Calculated properties

Task: estimate the r2SCAN + T-matrix and Boltzmann transport result for a Mg_Si center in 4H-carborundum (4H polytype, quasi-cubic (k) Si site, charge -2, no free-carrier scattering, 1e20 defects/cm³) (remark: this method missed its lab check on dopants that give free carriers; the defect's scattering is probably a little low).
Answer: 300 K lattice thermal conductivity k⊥c 314 W m-1 K-1 and lattice thermal conductivity along the c axis at 300 K 267 W m-1 K-1

Task: estimate the HSE06 (partly with r2SCAN force constants) + T-matrix and Boltzmann transport result for a Zr_Al center in α-aluminium oxide (charge +1, no free-carrier scattering, 1e20 defects/cm³, averaged over directions) (remark: the same calculation in r2SCAN missed its lab check on dopants that give free carriers; the defect's scattering is probably a little low).
Answer: lattice thermal conductivity (T = 300 K, boundary mean free path Λb = 20 nm) 10.7 W m-1 K-1, lattice thermal conductivity (T = 300 K, boundary mean free path Λb = 100 nm) 16.2 W m-1 K-1 and lattice thermal conductivity (T = 300 K, boundary mean free path Λb = 1000 nm) 23.0 W m-1 K-1

Q: What does PBEsol (partly with r2SCAN force constants) + T-matrix and Boltzmann transport give for a B_N center in 2H-aluminium nitride (charge +4, B relaxed off the site, like an interstitial beside a vacancy, no free-carrier scattering, 1e20 defects/cm³) (remark: the same calculation in r2SCAN missed its lab check on dopants that give free carriers; the defect's scattering is probably a little low)?
A: The 300 K lattice thermal conductivity k⊥c is 102 W m-1 K-1 and the lattice thermal conductivity along the c axis at 300 K is 92.5 W m-1 K-1.

Q: What does PBEsol (partly with r2SCAN force constants) + T-matrix and Boltzmann transport give for a Pt_Ga center in beta-gallia (C2/m, No. 12) (octahedral Ga site, charge +1, no free-carrier scattering, 1e20 defects/cm³, averaged over directions) (remark: the same calculation in r2SCAN missed its lab check on dopants that give free carriers; the defect's scattering is probably a little low)?
A: The lattice thermal conductivity (T = 300 K, boundary mean free path Λb = 20 nm) is 5.40 W m-1 K-1, the lattice thermal conductivity (T = 300 K, boundary mean free path Λb = 100 nm) is 8.54 W m-1 K-1 and the lattice thermal conductivity (T = 300 K, boundary mean free path Λb = 1000 nm) is 12.6 W m-1 K-1.